Simulation summary

Crystal & Case & Method & Remark & Energy of the molecule beside the bond before it reacts (relative to the free gas and the empty glass) [eV] \\
\hline
fluorinated silica glass (SiOF) at 7 at.% F (simulated as Si$_{36}$F$_{8}$O$_{68}$) & reaction Si-F + NH3 → Si-NH2 + HF of one molecule with one Si-F bond, attack at a single representative 1.58 Å bond, on a four-coordinate Si with F at 1.58 Å and O at 1.60, 1.62 and 1.62 Å, departing F bound to 1 Si & rev-vdW-DF2 on r2SCAN+rVV10 geometries & not checked against measurements; the glass is a bond-switching model & -0.40 \\